First-principles data

Mn2SnS6 (C2/m), two-dimensional (2D) nanosheet, 2-layer | r2SCAN+rVV10 | largest spin moment on one atom 3.157 μB
TlCr5S8 (C2/m), neutral Cr monovacancy (V_Cr) (site 2 of 3), supercell size: 28 atoms | OFR2 (remark: not the ground state) | net spin moment of the cell 24 μB | largest spin moment on one atom 2.910 μB
Y3Cu2In3 (P-62m) | HSE03 | calculated band gap 0.0 eV
BaSr2Zn (P4/mmm) | DFT-PBEsol | elastic constant C13 8.62 GPa | elastic constant C33 26.66 GPa | elastic constant C44 10.89 GPa | Poisson's ratio (Hill average) 0.213 | longitudinal speed of sound in a polycrystal 2.816 km/s | transverse speed of sound in a polycrystal 1.700 km/s
SrPd2InSi (P4/nmm), neutral Sr monovacancy (V_Sr), 30-atom supercell, elemental reference states | DFT-PBEsol | formation energy 3.4 eV
HfRhP (P31m), neutral Rh-on-P antisite defect (Rh_P) (next to 3 Hf and 6 Rh), 27-atom supercell, elemental reference states | DFT (r2SCAN) | formation energy 2.0 eV
double perovskite strontium aluminum tantalate, substitutional In impurity at the Sr site (In_Sr), 1/8 substitution | DFT (r2SCAN) | lattice constant a 7.782 Å | mean distance from the doped site to its 12 nearest neighbours 2.760 Å | change in volume per atom -0.184 %
Ti5Al2N3 (R-3m), neutral Ti self-interstitial (Ti_i), supercell size: 40 atoms | DFT-PBEsol | density of states within about 0.4 eV of the Fermi level 0.497 states/eV per atom
NaLiMnI4 (I-4) | vdW-DF-C09 | hole mass (harmonic mean over directions) 1.213 m_e | largest spin moment on one atom 4.440 μB
AsPSe3 (C2/m) | HSE06+D3 | volume 23 Å³ per atom
Ta3W2Mo4 (P-3m1), substitutional Hf impurity at the Ta site (Hf_Ta) (14-fold site), 1/12 substitution | DFT (r2SCAN) | lattice constant a 4.522 Å | lattice constant c 8.332 Å | mean distance from the doped site to its 14 nearest neighbours 2.982 Å | change in volume per atom 0.344 %
YMoN3 (P21/m) | PET-OMat-S (machine-learned potential) | shear modulus (Hill average) 46.28 GPa | Young's modulus (Hill average) 122.8 GPa | Poisson's ratio (Hill average) 0.327 | longitudinal speed of sound in a polycrystal 6.094 km/s | transverse speed of sound in a polycrystal 3.090 km/s | elastic Debye temperature 413.2 K
HfFeB4 (Cmmm), neutral C interstitial defect (C_i), 24-atom supercell, elemental reference states | r2SCAN+rVV10 | formation energy 5.1 eV
RuRhCoAl (P3m1), (11-20) surface plane, 5.4 Å thick | DFT-PBEsol | density of states within about 0.2 eV of the Fermi level 1.171 states/eV per atom | spin polarisation near the Fermi level -14.25 % | largest spin moment on one atom 1.883 μB
In8PAs3Sb4 (Pmm2), substitutional Mg impurity at the In site (Mg_In) (site 8 of 8), 1/16 substitution | GAM (remark: doubtful) | net spin moment of the cell 0.116 μB | largest spin moment on one atom 0.017 μB
LaCu2GaGe (P4/nmm), Al substituting for Ga, 12.5% Al | hybrid DFT (HSE06) | density of states within about 0.4 eV of the Fermi level 0.332 states/eV per atom